Calculated properties

PBEsol on HSE06 geometries predicts that Hg(Al) in sapphire (Al2O3) (charge +1, spin 1, about C3 symmetry, nucleus: Al with 6 O at 1.83 to 2.03 Å, 2.82 Å from the atom with the most spin) has an aluminum-27 nuclear quadrupole coupling eQV_zz/h of 5.22 MHz and a N↑ − N↓ in the atom's Voronoi cell of -0.004 electrons.
PBEsol on HSE06 geometries predicts that the Be(Al)–V(N) complex in w-AlN (charge +1, spin 1/2, about Cs symmetry, nucleus: Al with 4 N at 1.88 to 1.91 Å, 3.0 Å from the atom with the most spin, mean of 2 alike) (remark: the sign means little, as η is near 1) has an aluminum-27 nuclear quadrupole coupling eQV_zz/h of -2.66 MHz.